First-principles data

PBE gives a P-for-Si substitution (P(Si)) (site 6 of 7) in monoclinic Ge6 Si7 Sn1 (Cm) (sublattice concentration 1/21) a cell parameter a of 6.965 Å, a unit-cell parameter b of 4.017 Å, a unit-cell edge length c of 22.97 Å, a mean dopant–neighbour distance over the 4 closest atoms of 2.457 Å and a ΔV/V (per-atom volumes) of 0.136 %.

PBE gives monoclinic O6 Si2 Sn1 (C2) a cell parameter a of 9.355 Å, a unit-cell parameter b of 4.957 Å and a unit-cell edge length c of 5.758 Å.

PBEsol gives YGaAl2N4 (P-42m) a cell parameter a of 4.600 Å and a unit-cell edge length c of 4.678 Å.

PBEsol gives a Ge-for-Al substitution (Ge(Al)) in rhombohedral ordered In0.5Al0.5Sb (R3m) (sublattice concentration 1/7) a cell parameter a of 4.502 Å, a unit-cell edge length c of 21.99 Å, a mean dopant–neighbour distance over the 4 closest atoms of 2.739 Å and a ΔV/V (per-atom volumes) of 1.089 %.

rVV10 predicts that orthorhombic Br1 Ge2 N1 (Pmn21) has a cell parameter a of 3.512 Å, a unit-cell parameter b of 10.69 Å, a unit-cell edge length c of 4.304 Å, a density of 4.915 g/cm^3, an avg. NN distance r_NN of 2.200 Å and a mean interlayer spacing ⟨d⟩ of 10.69 Å.

r2SCAN gives a Se-for-Sb substitution (Se(Sb)) (site 1 of 2) in tetragonal As1 In4 P1 Sb2 (I-4) (sublattice concentration 1/8) a cell parameter a of 6.337 Å, a unit-cell edge length c of 12.32 Å, a mean dopant–neighbour distance over the 4 closest atoms of 2.809 Å and a ΔV/V (per-atom volumes) of 0.096 %.

r2SCAN predicts that an As-for-S substitution (As(S)) in zinc-blende beryllium sulfide (As doping level: 3.7%) has a cell parameter a of 4.881 Å, a mean dopant–neighbour distance over the 4 closest atoms of 2.208 Å and a ΔV/V (per-atom volumes) of 0.750 %.

PBEsol predicts that a S-for-P substitution (S(P)) in hexagonal tungsten phosphide (WP) (P-6m2) (S doping level: 25%) has a cell parameter a of 3.214 Å, a unit-cell edge length c of 3.192 Å, a mean dopant–neighbour distance over the 6 closest atoms of 2.448 Å and a ΔV/V (per-atom volumes) of -0.196 %.